formula  system  theory  remark  log10 θ_mol,eq (fractional, non-reactive) at 250 °C
a-HfO₂ slab with 6.7 surface OH per nm²  diethylzinc adsorbed on a full inhibitor layer of (dimethylamino)trimethylsilane (bound by SiMe3(NMe2) + H* → SiC3H9* + C2H7N; 2.5 per nm²), 1.19 nm² cell, gas at 10 Pa  transition-state theory on ωB97M-V//r²SCAN+rVV10  not checked against measurements; one patch of a glass that a learned potential made; with estimated vibrations  -7.2